Computed values

HSE predicts that tetragonal silver mercury gallium telluride AgHg2GaTe4 in I-42m, no. 121 has a calculated band gap of 0.6 eV.